DFT results

bare GaAs (110) substrate, O atom (in CH3O; bonded to C, and to Ga of the surface) of the adsorbed product of the step MeOH → OMe* + H* (MeOH dissociates at a bond to H), coverage 0.74 per nm²
functional: r2SCAN+rVV10
remark: the product may have lower forms
d(O–C): 1.41 Å
length of the O-Ga bond to the substrate: 1.81 Å
height relative to the topmost heavy atom of the surface before adsorption: 1.1 Å

hydroxylated monoclinic ZrO2(001) surface (7.5 bridging OH/nm²), O atom (in C4H10AlO; bonded to C and Al, and to Zr of the surface) of the adsorbed product of the step O-H* + AlMe2(OiPr) → O-AlMe(OiPr)* + CH4, coverage 0.93 per nm²
functional: r2SCAN+rVV10
remark: the product may have lower forms
d(O–C): 1.44 Å
d(O–Al): 1.86 Å
length of the O-Zr bond to the substrate: 2.22 Å
height relative to the topmost heavy atom of the surface before adsorption: 0.8 Å

diamond (carbon), B_C-O_C pair, charge -2, C1 symmetry
functional: RPBE at r2SCAN's lattice
length of the defect's O-C bond: 1.357 Å
length of the defect's B-O bond: 1.455 Å

clean C54-TiSi2(001) slab, O atom (bonded to C and Ti; one of 2 alike) of intact adsorbed Ti(OiPr)4, coverage 0.64 per nm²
functional: r2SCAN+rVV10
remark: the thin slab distorts; the surface is metastable, as it has a lower form
d(O–C): 1.40 Å
d(O–Ti): 1.85 Å
height relative to the topmost heavy atom of the surface before adsorption: 3.3 Å

4H-carborundum, Ga_Si-O_i pair, 4H polytype, charge 0, Cs symmetry
functional: r²SCAN
length of the defect's O-C bond: 1.363 Å
net μ_spin: 1 μ_B

clean Ta(110), O atom (bonded to C, and to 3 Ta of the surface; one of 4 alike) of intact adsorbed Mo(CO)6, coverage 0.81 per nm²
functional: r2SCAN+rVV10
d(O–C): 1.39 Å
shortest O–Ta bond length to the surface: 2.23 Å
d_max(O–Ta) to the surface: 2.28 Å
height relative to the topmost heavy atom of the surface before adsorption: 1.5 Å